First-principles data

Within DFT-PBE, hexagonal V2Mn12P7 (P-6) is found to have a largest local spin magnetic moment μ_spin of 2.440 Bohr magnetons.
Within DFT-r2SCAN, Ag2CoVF7 (Imma) is found to have a largest local spin magnetic moment μ_spin of 2.770 Bohr magnetons.